Computed values

crystal, space group, case, method, remark, result, measured
cassiterite (tin(IV) oxide), -, +1.5% isotropic strain within the (110) plane, PET-MAD-S 1.6+D3(BJ) (machine-learned potential), -, softest optical mode frequency at q = 0 (negative if unstable) 127.1 cm^-1, -
trigonal MgMnO2, "P3m1, #156", -, GGA-PBE, not the ground state; without LO-TO splitting, highest optical phonon frequency at Γ 499 cm^-1, -
cubic perovskite strontium tin oxide, -, -, RPBE, doubtful: it includes the strain energy of another functional's geometry, formation energy -2.01 eV per atom, -
monoclinic LaTa3O9, "C2/m, #12", -, r²SCAN, doubtful, direction-averaged hole mass m_h (harmonic mean) 1.647 m₀, -
indium(II) selenide, -, "2D form, uniaxial ε = +2% along the shortest lattice translation", rSCAN, -, E_vac − E_VBM 5.65 eV, -
In2Ga2AlSb5, R3m, -0.75% biaxial strain in the (0001) plane, MACE-MPA-0+D3(BJ) (machine-learned potential), without LO-TO splitting, highest optical phonon frequency at Γ 295 cm^-1, -
orthorhombic CdZnMn4O8, "F222, #22", +1.5% isotropic strain within the (001) plane, GGA-PBEsol, -, longest O–neighbour distance in the first coordination sphere 2.193 Å; relative change in the (001) interplanar spacing -2.263 %, -
monoclinic Sc2AlN3, "C2/m, #12", -, r2SCAN0, -, calculated minimum direct band gap 2.540 eV, -
trigonal In3AlN4, "P3m1, #156", -, GGA-PBE, -, cell volume per atom 15.0 Å^3/atom, -
nickeline (NiAs), P63/mmc, at 2.5 GPa, DFT-LDA, -, calculated bandgap energy 0.00 eV, "NiAs (niccolite, P63/mmc) at ambient pressure: band gap = 0 eV (metallic, no gap)"
Cs2PbSnBr6, P4/mmm, P4/mmm order with 33% unlike pairs, HSEsol, doubtful: it includes the strain energy of another functional's geometry, E − E(Fm-3m ordering) 0.493 meV/atom, -
AuCu3-type YIn3, "Pm-3m, #221", -, rSCAN, doubtful: it includes the strain energy of another functional's geometry, formation energy -0.54 eV per atom, -
MoSTe, -, 2D form, PW91+SOC, doubtful, E_vac − E_VBM 4.43 eV, -
orthorhombic PbGeH8, "Amm2, #38", -, GGA-PBEsol, -, cell volume per atom 9.7 Å^3/atom, -
tetragonal ZnSnO2, "P4mm, #99", -, rev-vdW-DF2, -, softest optical mode frequency at q = 0 (negative if unstable) 145.8 cm^-1, -
tetragonal Sr2TiNbO6, "P4/mmm, #123", "under uniaxial strain of +2.4% in the [110] direction, other dimensions fixed", optB88-vdW, -, calculated bandgap energy 0.00 eV, -